Computed values

Q: What does VASP (PBEsol) give for a crystal of CuGaS2 grown at anion share 1, copper share 1 and a temperature of 950 °C, with lithium doping of 10^19 per cm³?
A: The supersaturation is -0.726 eV.